First-principles data

low-density amorphous InGaZnO4 (5.53 g/cm³), O atom (bonded to 2 Ga and 1 Zn; 3.44 Å from the defect) at an O vacancy (charge +2; the missing O was bonded to 1 In, 1 Ga and 1 Zn; nearest metals Ga at 2.0 Å, Zn at 2.1 Å, In at 2.3 Å, Ga at 2.6 Å and Ga at 3.3 Å) by HSE06 on r²SCAN geometries (remark: such values missed their lab check; a learned potential made the glass; includes a lasting rearrangement of the glass) → quadrupole coupling C_Q of ¹⁷O 4.86 MHz